Relaxed structures from a DFT study of these cases:
- a Ga dangling bond (backed by three N) with added O near the interface of SiO2 on the polar faces of GaN
- a Ga dangling bond (backed by three N) near the interface of SiO2 on the polar faces of GaN

They can include metastable forms and reference structures, such as a clean host or a free molecule. Learned potentials proposed many of the starting structures, and made any amorphous part.

A periodic cell (Ga79H5N75O74Si33, charge +1), relaxed in r2SCAN:
266
Lattice="11.4786 0 0 -0.4415 11.4701 0 0.483 -0.349 25.1699" pbc="T T T"
N 8.458 7.263 0.517
N 2.298 8.903 0.466
N 4.597 11.168 0.628
N 9.379 4.245 0.729
N 5.405 8.065 0.722
N 6.242 4.94 0.769
N 3.216 5.791 0.756
N 0.115 6.539 0.752
N 1.891 0.517 0.872
N 10.316 1.246 0.933
N 7.196 1.985 0.915
N 1.009 3.531 0.88
N 10.714 9.622 0.851
N 7.726 10.401 0.851
N 4.106 2.785 0.988
Ga 4.071 9.406 1.243
Ga 8.009 5.495 1.281
Ga 1.876 7.121 1.296
Ga 10.251 7.796 1.273
Ga 7.198 8.601 1.342
Ga 1.031 10.149 1.346
Ga 6.765 0.168 1.392
Ga 3.723 0.943 1.364
Ga 11.119 4.8 1.392
Ga 4.993 6.258 1.402
Ga 0.568 1.765 1.519
Ga 8.977 2.493 1.451
Ga 5.878 3.247 1.545
Ga 2.76 4.057 1.473
Ga 9.455 10.945 1.508
N 8.059 5.567 3.284
N 4.983 6.324 3.349
N 1.899 7.116 3.285
N 10.255 7.844 3.274
N 7.19 8.6 3.302
N 4.092 9.384 3.253
N 1.027 10.136 3.313
N 6.756 0.188 3.359
N 3.685 0.963 3.354
N 0.59 1.752 3.445
N 8.954 2.511 3.408
N 2.768 4.052 3.41
N 11.151 4.796 3.356
N 9.422 10.91 3.438
N 5.869 3.262 3.462
Ga 0.124 6.596 3.934
Ga 5.415 8.116 3.947
Ga 1.919 0.448 3.977
Ga 10.291 1.241 4.027
Ga 7.193 1.969 4.016
Ga 4.086 2.752 4.024
Ga 1.001 3.549 4.029
Ga 9.379 4.313 3.983
Ga 6.316 5.069 4.003
Ga 3.214 5.847 3.986
Ga 8.511 7.331 3.958
Ga 2.352 8.881 3.961
Ga 10.746 9.608 3.97
Ga 7.637 10.382 3.978
Ga 4.548 11.15 3.974
N 1.907 0.457 5.936
N 9.386 4.326 5.944
N 3.226 5.854 5.947
N 0.141 6.605 5.924
N 8.519 7.356 5.934
N 5.431 8.12 5.935
N 2.361 8.894 5.937
N 10.759 9.631 5.938
N 7.638 10.395 5.938
N 4.552 11.166 5.949
N 10.293 1.242 5.974
N 7.18 1.992 5.956
N 4.083 2.78 5.982
N 1.005 3.548 5.971
N 6.306 5.083 5.962
Ga 8.945 2.526 6.537
Ga 9.414 10.904 6.537
Ga 6.767 0.207 6.573
Ga 3.661 0.978 6.566
Ga 0.6 1.745 6.565
Ga 5.87 3.29 6.57
Ga 2.761 4.084 6.59
Ga 11.158 4.822 6.57
Ga 8.062 5.586 6.603
Ga 4.983 6.346 6.614
Ga 1.907 7.119 6.572
Ga 10.283 7.863 6.57
Ga 7.195 8.624 6.583
Ga 4.122 9.389 6.595
Ga 1.038 10.159 6.585
N 6.786 0.221 8.534
N 3.659 1.002 8.522
N 0.617 1.742 8.521
N 8.93 2.531 8.464
N 5.868 3.304 8.524
N 2.74 4.124 8.544
N 11.165 4.827 8.536
N 1.928 7.143 8.548
N 9.429 10.909 8.488
N 8.048 5.589 8.573
N 4.98 6.346 8.608
N 10.287 7.877 8.553
N 7.206 8.635 8.562
N 4.142 9.402 8.585
N 1.059 10.175 8.576
Ga 10.277 1.266 9.015
Ga 4.071 2.828 9.078
Ga 9.387 4.286 9.13
Ga 0.179 6.611 9.108
Ga 10.761 9.675 9.145
Ga 4.567 11.234 9.12
Ga 1.928 0.49 9.225
Ga 7.185 2.023 9.152
Ga 0.999 3.529 9.182
Ga 6.291 5.054 9.248
Ga 8.511 7.356 9.201
Ga 5.469 8.11 9.228
Ga 2.37 8.898 9.21
Ga 7.681 10.424 9.179
Ga 3.205 5.871 9.278
N 10.243 1.286 10.898
N 4.009 2.886 10.962
N 9.347 4.221 11.039
N 11.417 6.464 11.043
N 7.137 2.024 11.116
N 0.956 3.448 11.149
N 10.806 9.671 11.146
N 7.746 10.441 11.138
N 4.575 11.295 11.087
N 8.475 7.352 11.215
N 2.471 8.965 11.204
N 1.958 0.487 11.295
N 6.276 5.018 11.266
N 3.198 5.899 11.277
N 5.485 8.128 11.263
Ga 4.239 9.52 11.518
Ga 10.24 7.915 11.55
Ga 6.817 0.246 11.747
Ga 3.76 1.156 11.739
Ga 0.46 1.64 11.681
Ga 8.919 2.477 11.711
Ga 5.739 3.188 11.744
Ga 11.083 4.682 11.71
Ga 9.526 11.028 11.664
Ga 2.695 4.05 11.841
Ga 8.093 5.493 11.781
Ga 7.253 8.698 11.909
Ga 1.076 10.154 11.916
Ga 5.017 6.304 11.955
Ga 2.3 7.323 12.176
O 0.468 7.21 12.277
O 10.966 0.334 13.179
O 4.836 2.006 13.187
H 2.686 3.871 13.346
O 6.136 11.205 13.442
O 8.95 1.977 13.462
O 11.123 5.006 13.47
O 8.428 5.17 13.504
O 7.37 8.878 13.71
O 1.284 9.765 13.677
O 4.853 6.192 13.779
O 2.882 7.764 14.234
Si 9.827 0.889 14.271
Si 9.799 5.227 14.345
Si 7.055 10.305 14.419
O 8.485 11.068 14.689
Si 4.875 2.331 14.805
Si 2.296 9.276 14.802
O 6.049 3.474 14.868
O 3.605 10.228 14.878
Si 3.837 6.508 14.979
O 2.695 5.38 15.211
O 9.771 6.644 15.182
O 3.418 2.847 15.3
O 9.81 4.064 15.446
O 10.56 1.528 15.553
O 5.21 1.018 15.67
O 0.85 3.413 15.817
O 6.117 10.193 15.751
Si 2.379 3.935 15.915
O 7.398 5.757 15.905
Si 4.665 10.892 15.949
Si 6.751 4.257 16.124
Si 10.787 3.02 16.162
O 1.645 9.097 16.249
Si 8.618 6.809 16.31
O 4.583 6.864 16.405
O 8.327 8.411 16.517
O 7.737 3.199 16.832
O 10.642 9.706 16.799
O 5.494 4.53 17.117
Si 9.135 9.526 17.401
O 4.087 10.626 17.43
O 2.623 4.123 17.465
Si 0.606 9.347 17.472
O 8.288 10.901 17.609
O 10.245 3.044 17.705
Si 5.195 6.004 17.723
O 9.107 6.324 17.78
Si 8.665 3.084 18.165
O 0.559 7.971 18.329
O 1.1 10.584 18.419
O 6.569 6.454 18.515
O 4.032 5.863 18.828
Si 8.021 0.126 18.924
O 8.315 1.707 18.914
Si 2.796 4.802 18.897
O 9.417 9.04 18.926
O 6.456 -0.165 18.965
Si 8.079 5.941 18.983
Si 4.432 11.071 18.963
O 8.234 4.324 19.134
O 4.161 1.025 19.276
O 1.475 5.632 19.302
Si 0.984 7.13 19.656
O 3.095 3.545 19.837
Si 1.273 -0.254 19.911
O 3.991 9.871 19.977
O 1.746 1.289 20.08
Si 3.227 1.984 20.204
Si 9.499 9.995 20.248
O 10.744 11.026 20.231
O 2.223 7.902 20.341
O 8.19 10.928 20.273
O 8.533 6.637 20.367
O 11.19 6.948 20.651
Si 2.838 9.267 20.957
O 1.662 10.378 21.011
Si 9.732 7.29 21.253
O 9.587 8.899 21.415
O 3.928 2.117 21.649
O 5.353 0.031 22.341
O 3.235 8.917 22.497
Si 4.836 1.474 22.802
O 9.58 6.719 22.782
O 5.736 8.99 23.439
O 6.049 2.26 23.549
O 9.789 2.271 23.648
O 4.899 4.481 23.55
O 11.051 4.645 23.568
O 2.318 5.084 23.597
O 1.09 7.699 23.553
O 8.349 4.432 23.664
O 6.963 6.6 23.688
O 7.797 -0.206 23.821
O 1.135 1.241 23.755
O 4.276 6.937 23.834
Si 2.276 8.738 23.81
O 8.355 8.681 23.803
Ga 5.613 10.731 23.8
O 9.929 10.699 23.837
Si 8.518 7.092 23.938
O 1.655 10.247 23.883
O 3.72 1.062 23.976
Ga 6.592 4.022 23.978
Ga 0.756 5.943 23.956
Ga 10.87 0.939 24.124
Si 9.788 3.811 24.07
Si 3.769 5.415 24.127
Si 5.728 7.593 24.121
Si 8.461 10.21 24.244
Si 2.323 0.323 24.277
H 1.507 3.136 25.026
H 11.145 9.392 25.003
H 7.652 1.606 25.058
H 4.651 2.465 25.14

A periodic cell (Ga79H5N75O74Si33, charge +3), relaxed in r2SCAN:
266
Lattice="11.4786 0 0 -0.4415 11.4701 0 0.483 -0.349 25.1699" pbc="T T T"
N 8.459 7.265 0.513
N 2.3 8.901 0.455
N 4.598 11.167 0.628
N 9.38 4.246 0.723
N 3.221 5.79 0.748
N 0.116 6.537 0.738
N 5.405 8.066 0.712
N 6.245 4.946 0.761
N 10.713 9.62 0.847
N 7.726 10.402 0.849
N 1.893 0.515 0.867
N 10.319 1.244 0.926
N 7.197 1.987 0.907
N 1.01 3.531 0.877
N 4.104 2.782 0.972
Ga 4.069 9.402 1.235
Ga 8.015 5.5 1.276
Ga 1.874 7.121 1.283
Ga 10.252 7.793 1.263
Ga 7.198 8.602 1.333
Ga 1.03 10.146 1.338
Ga 6.769 0.169 1.388
Ga 3.722 0.941 1.359
Ga 8.981 2.494 1.442
Ga 11.121 4.802 1.382
Ga 4.994 6.264 1.399
Ga 0.569 1.764 1.511
Ga 5.877 3.249 1.53
Ga 2.76 4.058 1.466
Ga 9.456 10.945 1.5
N 4.094 9.382 3.247
N 3.687 0.962 3.349
N 11.154 4.796 3.35
N 8.061 5.566 3.279
N 4.985 6.323 3.345
N 1.902 7.114 3.278
N 10.257 7.842 3.269
N 7.192 8.598 3.297
N 1.029 10.134 3.308
N 6.758 0.187 3.354
N 0.593 1.751 3.44
N 8.956 2.51 3.401
N 5.87 3.262 3.449
N 2.771 4.051 3.404
N 9.424 10.909 3.432
Ga 0.13 6.593 3.934
Ga 5.42 8.115 3.949
Ga 1.922 0.443 3.976
Ga 10.295 1.238 4.024
Ga 7.197 1.966 4.012
Ga 4.09 2.749 4.023
Ga 1.006 3.545 4.028
Ga 9.384 4.31 3.982
Ga 6.32 5.065 4.002
Ga 3.218 5.844 3.987
Ga 8.516 7.33 3.958
Ga 2.356 8.877 3.961
Ga 10.751 9.604 3.969
Ga 7.641 10.378 3.976
Ga 4.552 11.145 3.973
N 1.906 0.457 5.933
N 7.178 1.993 5.949
N 9.387 4.327 5.94
N 3.227 5.855 5.946
N 0.143 6.606 5.922
N 8.52 7.357 5.93
N 5.431 8.121 5.933
N 2.361 8.894 5.933
N 10.761 9.632 5.934
N 7.638 10.395 5.933
N 4.551 11.167 5.943
N 10.293 1.243 5.97
N 4.082 2.782 5.978
N 1.006 3.549 5.97
N 6.305 5.085 5.958
Ga 8.942 2.53 6.54
Ga 9.412 10.906 6.541
Ga 6.764 0.209 6.575
Ga 3.659 0.979 6.57
Ga 0.599 1.747 6.57
Ga 5.869 3.293 6.574
Ga 2.762 4.087 6.598
Ga 11.158 4.827 6.577
Ga 8.06 5.59 6.607
Ga 4.982 6.349 6.623
Ga 1.907 7.123 6.581
Ga 10.283 7.866 6.576
Ga 7.193 8.626 6.589
Ga 4.119 9.391 6.601
Ga 1.037 10.161 6.595
N 6.784 0.221 8.53
N 3.657 1.005 8.521
N 0.617 1.742 8.518
N 8.928 2.531 8.462
N 5.867 3.306 8.522
N 11.167 4.827 8.54
N 9.43 10.908 8.485
N 2.737 4.127 8.55
N 8.049 5.59 8.571
N 4.979 6.347 8.611
N 1.929 7.146 8.551
N 10.288 7.878 8.551
N 7.206 8.634 8.561
N 4.142 9.402 8.581
N 1.061 10.175 8.579
Ga 10.279 1.264 9.022
Ga 4.074 2.825 9.086
Ga 9.387 4.285 9.136
Ga 0.183 6.612 9.12
Ga 4.566 11.232 9.127
Ga 1.928 0.49 9.239
Ga 7.184 2.02 9.159
Ga 1 3.521 9.195
Ga 8.516 7.357 9.209
Ga 5.469 8.113 9.239
Ga 2.375 8.898 9.229
Ga 10.764 9.676 9.157
Ga 7.684 10.423 9.184
Ga 6.291 5.053 9.257
Ga 3.205 5.874 9.295
N 10.237 1.289 10.897
N 4.002 2.896 10.967
N 9.349 4.22 11.043
N 11.417 6.463 11.045
N 7.132 2.026 11.116
N 7.746 10.442 11.136
N 4.571 11.301 11.083
N 0.948 3.442 11.158
N 8.481 7.353 11.214
N 2.478 8.965 11.214
N 10.804 9.676 11.15
N 1.954 0.491 11.296
N 6.279 5.019 11.267
N 3.193 5.907 11.288
N 5.486 8.132 11.264
Ga 4.242 9.53 11.546
Ga 10.242 7.922 11.575
Ga 3.757 1.16 11.747
Ga 0.446 1.63 11.717
Ga 8.913 2.477 11.719
Ga 11.083 4.685 11.722
Ga 9.521 11.033 11.674
Ga 6.812 0.248 11.752
Ga 5.736 3.19 11.763
Ga 2.691 4.06 11.842
Ga 8.091 5.503 11.789
Ga 7.252 8.7 11.915
Ga 1.078 10.156 11.924
Ga 5.018 6.31 11.962
Ga 2.306 7.332 12.222
O 0.465 7.213 12.268
O 10.979 0.364 13.175
O 4.847 2.007 13.18
H 2.653 3.874 13.352
O 6.119 11.157 13.427
O 8.946 1.979 13.463
O 11.13 5.015 13.474
O 8.448 5.153 13.499
O 7.384 8.858 13.711
O 1.275 9.753 13.677
O 4.855 6.185 13.777
O 2.875 7.751 14.216
Si 9.826 0.896 14.278
Si 9.813 5.227 14.364
Si 7.058 10.285 14.419
O 8.488 11.061 14.654
Si 4.879 2.327 14.807
Si 2.291 9.268 14.803
O 6.056 3.466 14.866
O 3.608 10.208 14.865
Si 3.839 6.496 14.981
O 2.694 5.368 15.197
O 9.771 6.646 15.182
O 3.417 2.844 15.282
O 9.821 4.057 15.45
O 10.554 1.522 15.563
O 5.206 1.003 15.654
O 6.12 10.185 15.748
O 0.854 3.4 15.819
Si 2.38 3.927 15.915
O 7.407 5.746 15.889
Si 4.664 10.878 15.941
Si 6.757 4.248 16.127
Si 10.793 3.013 16.178
O 1.643 9.077 16.245
Si 8.614 6.807 16.313
O 4.58 6.859 16.399
O 8.318 8.406 16.513
O 7.743 3.192 16.834
O 10.636 9.688 16.792
O 5.496 4.529 17.112
Si 9.132 9.516 17.4
O 4.08 10.614 17.419
O 2.633 4.126 17.461
Si 0.599 9.33 17.466
O 8.289 10.895 17.604
O 10.249 3.043 17.716
Si 5.2 6.002 17.721
O 9.107 6.318 17.779
Si 8.667 3.078 18.173
O 0.558 7.957 18.327
O 1.094 10.568 18.411
O 6.574 6.453 18.508
O 4.037 5.867 18.828
O 6.451 -0.156 18.949
Si 8.02 0.122 18.917
O 8.322 1.701 18.919
Si 2.803 4.807 18.894
O 9.413 9.027 18.925
Si 4.43 11.071 18.946
Si 8.081 5.934 18.984
O 8.232 4.319 19.139
O 4.151 1.023 19.258
O 1.484 5.63 19.311
Si 0.985 7.126 19.657
O 3.104 3.546 19.834
Si 1.257 -0.256 19.891
O 1.717 1.295 20.033
O 3.997 9.885 19.982
Si 3.197 1.978 20.163
Si 9.487 9.986 20.243
O 10.734 11.016 20.229
O 2.217 7.912 20.349
O 8.175 10.914 20.269
O 8.534 6.627 20.373
O 11.196 6.945 20.659
Si 2.83 9.282 20.943
O 1.666 10.405 21.005
Si 9.735 7.288 21.245
O 9.578 8.894 21.418
O 3.861 2.073 21.639
O 5.443 0.075 22.325
O 3.233 8.955 22.497
Si 4.8 1.478 22.772
O 9.595 6.724 22.788
O 5.718 8.993 23.433
O 5.993 2.308 23.518
O 4.909 4.486 23.53
O 1.101 7.682 23.536
O 8.366 4.438 23.647
O 11.065 4.62 23.561
O 2.318 5.06 23.599
O 9.769 2.257 23.661
O 6.964 6.588 23.686
O 7.792 -0.198 23.832
O 1.142 1.252 23.761
O 4.284 6.923 23.811
Si 2.265 8.74 23.794
O 8.326 8.68 23.804
Ga 5.611 10.727 23.815
O 9.929 10.694 23.837
Ga 0.755 5.933 23.931
Si 8.523 7.093 23.928
O 1.607 10.233 23.893
O 3.738 0.989 23.955
Ga 6.615 4.087 23.967
Ga 10.873 0.934 24.106
Si 9.795 3.802 24.061
Si 3.763 5.411 24.122
Si 5.73 7.591 24.108
Si 8.46 10.209 24.237
Si 2.31 0.306 24.27
H 7.675 1.601 25.05
H 1.506 3.137 25.021
H 11.147 9.391 24.999
H 4.651 2.461 25.125

A periodic cell (Ga79H5N75O74Si33, net moment 1 μB), relaxed in r2SCAN:
266
Lattice="11.4786 0 0 -0.4415 11.4701 0 0.483 -0.349 25.1699" pbc="T T T"
N 2.295 8.897 0.447
N 8.459 7.255 0.511
N 4.595 11.16 0.606
N 9.377 4.236 0.712
N 3.216 5.785 0.733
N 0.113 6.53 0.732
N 5.408 8.059 0.698
N 6.245 4.933 0.752
N 10.71 9.615 0.835
N 7.724 10.396 0.835
N 1.888 0.513 0.857
N 10.314 1.239 0.915
N 7.195 1.978 0.898
N 1.008 3.525 0.862
N 4.106 2.78 0.97
Ga 4.07 9.398 1.224
Ga 3.722 0.938 1.347
Ga 8.01 5.486 1.275
Ga 1.874 7.112 1.279
Ga 10.251 7.788 1.263
Ga 7.198 8.596 1.33
Ga 1.027 10.143 1.332
Ga 6.763 0.162 1.378
Ga 8.974 2.484 1.442
Ga 11.118 4.792 1.378
Ga 4.993 6.252 1.384
Ga 0.564 1.76 1.506
Ga 5.877 3.239 1.531
Ga 2.759 4.051 1.457
Ga 9.452 10.939 1.496
N 4.09 9.374 3.226
N 6.755 0.179 3.338
N 3.682 0.954 3.329
N 11.147 4.786 3.337
N 8.058 5.556 3.269
N 4.982 6.312 3.325
N 1.895 7.104 3.262
N 10.252 7.833 3.256
N 7.191 8.592 3.283
N 1.022 10.129 3.293
N 0.585 1.744 3.426
N 8.951 2.501 3.393
N 5.867 3.252 3.444
N 2.765 4.04 3.389
N 9.417 10.903 3.42
Ga 0.12 6.585 3.922
Ga 8.508 7.321 3.949
Ga 5.415 8.105 3.928
Ga 2.349 8.871 3.94
Ga 1.918 0.442 3.962
Ga 10.288 1.231 4.019
Ga 7.189 1.958 4.01
Ga 4.085 2.74 4.012
Ga 0.998 3.538 4.016
Ga 9.376 4.302 3.976
Ga 6.314 5.057 3.992
Ga 3.213 5.835 3.969
Ga 10.741 9.598 3.955
Ga 7.632 10.373 3.97
Ga 4.546 11.141 3.956
N 1.906 0.452 5.911
N 7.175 1.979 5.944
N 9.381 4.313 5.932
N 6.306 5.068 5.942
N 3.226 5.837 5.922
N 0.134 6.591 5.903
N 8.513 7.342 5.917
N 5.432 8.106 5.898
N 2.356 8.882 5.904
N 10.749 9.619 5.912
N 7.631 10.384 5.922
N 4.55 11.157 5.915
N 10.289 1.23 5.96
N 4.082 2.762 5.963
N 0.999 3.535 5.952
Ga 8.94 2.513 6.534
Ga 1.905 7.106 6.545
Ga 9.407 10.892 6.53
Ga 6.756 0.193 6.572
Ga 3.661 0.958 6.563
Ga 0.597 1.732 6.559
Ga 5.866 3.279 6.568
Ga 2.76 4.063 6.572
Ga 11.154 4.808 6.562
Ga 8.056 5.573 6.601
Ga 4.987 6.338 6.597
Ga 10.277 7.853 6.559
Ga 7.188 8.611 6.578
Ga 4.126 9.378 6.565
Ga 1.029 10.152 6.557
N 6.771 0.204 8.523
N 3.661 0.972 8.512
N 0.61 1.729 8.509
N 8.925 2.518 8.456
N 5.861 3.294 8.517
N 2.737 4.089 8.517
N 11.158 4.811 8.524
N 1.926 7.124 8.508
N 10.279 7.865 8.535
N 7.197 8.62 8.541
N 4.15 9.384 8.515
N 1.042 10.174 8.523
N 9.424 10.895 8.473
N 8.043 5.574 8.567
N 4.988 6.336 8.57
Ga 10.27 1.249 9.012
Ga 7.174 2.005 9.147
Ga 4.068 2.795 9.077
Ga 9.378 4.273 9.134
Ga 0.176 6.6 9.079
Ga 2.384 8.91 9.139
Ga 10.762 9.663 9.135
Ga 1.926 0.47 9.217
Ga 0.996 3.513 9.177
Ga 3.222 5.842 9.212
Ga 8.497 7.347 9.2
Ga 5.446 8.111 9.249
Ga 7.671 10.408 9.165
Ga 4.556 11.177 9.156
Ga 6.28 5.048 9.257
N 10.237 1.266 10.893
N 4.001 2.854 10.96
N 9.336 4.207 11.042
N 11.41 6.441 11.018
N 7.133 2.011 11.101
N 0.949 3.43 11.143
N 2.437 8.991 11.06
N 10.802 9.659 11.132
N 7.737 10.426 11.116
N 4.563 11.234 11.092
N 3.216 5.849 11.194
N 8.475 7.339 11.212
N 5.478 8.1 11.219
N 1.952 0.47 11.282
N 6.261 5.007 11.277
Ga 10.239 7.904 11.542
Ga 6.789 0.218 11.713
Ga 3.779 1.11 11.726
Ga 0.458 1.614 11.67
Ga 8.91 2.454 11.709
Ga 5.733 3.172 11.745
Ga 11.074 4.662 11.709
Ga 9.514 11.005 11.658
Ga 2.696 4.03 11.828
Ga 8.08 5.482 11.789
Ga 2.247 7.31 11.834
Ga 7.217 8.686 11.884
Ga 4.194 9.476 11.876
Ga 1.094 10.123 11.902
Ga 5.009 6.328 11.977
O 0.47 7.184 12.267
O 10.954 0.299 13.175
O 4.862 2.041 13.195
H 2.683 3.946 13.343
O 6.671 -0.102 13.463
O 9.002 2.009 13.472
O 11.113 5.011 13.464
O 8.428 5.198 13.52
O 1.346 9.689 13.645
O 7.374 8.957 13.676
O 4.813 6.233 13.798
Si 9.848 0.895 14.279
Si 9.803 5.238 14.355
Si 7.061 10.372 14.411
O 2.993 7.872 14.624
Si 4.916 2.368 14.811
O 8.498 11.101 14.762
O 6.08 3.518 14.898
Si 2.324 9.351 14.869
O 3.521 10.45 14.947
Si 3.882 6.564 15.078
O 9.78 6.65 15.207
O 3.446 2.857 15.29
O 2.758 5.4 15.31
O 10.627 1.547 15.532
O 9.841 4.079 15.464
O 5.3 1.102 15.725
O 6.084 10.215 15.714
O 0.894 3.454 15.84
Si 2.436 3.944 15.947
O 7.446 5.719 15.977
Si 4.673 10.978 15.969
Si 10.838 3.034 16.157
Si 6.803 4.217 16.184
O 1.559 9.329 16.28
Si 8.643 6.799 16.352
O 4.712 6.789 16.493
O 8.304 8.391 16.559
O 7.803 3.14 16.853
O 10.55 9.805 16.864
O 5.588 4.447 17.238
O 2.704 4.032 17.512
Si 0.538 9.487 17.501
Si 9.056 9.537 17.45
O 4.144 10.7 17.471
O 10.313 3.029 17.708
O 8.146 10.867 17.678
Si 5.263 5.932 17.803
O 9.161 6.336 17.823
Si 8.741 3.054 18.182
O 0.53 8.102 18.359
O 1.016 10.717 18.468
O 6.623 6.408 18.605
Si 2.788 4.806 18.905
O 4.08 5.797 18.895
Si 7.978 0.148 19.007
O 8.422 1.694 18.975
Si 8.145 5.913 19.021
O 9.364 9.047 18.972
Si 4.389 11.175 19.002
O 6.395 0.029 19.109
O 8.318 4.299 19.148
O 1.476 5.713 19.164
O 4.034 1.097 19.274
Si 0.999 7.19 19.616
O 2.935 3.598 19.947
Si 1.202 -0.216 19.989
O 3.949 9.963 20.003
O 1.678 1.312 20.246
Si 3.148 2.036 20.267
O 2.267 7.913 20.31
Si 9.453 9.992 20.297
O 8.122 10.895 20.342
O 10.671 11.057 20.302
O 8.598 6.595 20.413
O 11.244 6.967 20.662
Si 2.816 9.291 20.956
O 1.586 10.341 21.033
Si 9.785 7.283 21.277
O 9.602 8.886 21.447
O 3.952 2.159 21.66
O 5.354 0.041 22.334
O 3.227 8.931 22.491
Si 4.843 1.481 22.803
O 9.636 6.72 22.814
O 5.743 8.983 23.41
O 4.905 4.478 23.532
O 1.088 7.693 23.537
O 6.056 2.257 23.558
O 9.779 2.259 23.633
O 8.357 4.43 23.642
O 11.068 4.614 23.555
O 2.322 5.087 23.573
O 1.131 1.238 23.74
O 6.977 6.594 23.668
O 7.797 -0.215 23.801
O 4.286 6.932 23.81
Si 2.267 8.737 23.8
O 8.354 8.671 23.797
Ga 5.612 10.722 23.783
O 9.927 10.692 23.821
Ga 0.753 5.935 23.938
Si 8.532 7.084 23.936
O 1.638 10.243 23.878
O 3.715 1.057 23.962
Ga 6.599 4.025 23.969
Ga 10.866 0.932 24.11
Si 9.79 3.799 24.056
Si 3.773 5.413 24.105
Si 5.738 7.588 24.097
Si 8.46 10.203 24.231
Si 2.317 0.32 24.267
H 7.652 1.6 25.041
H 1.503 3.13 25.008
H 11.141 9.383 24.987
H 4.657 2.464 25.123
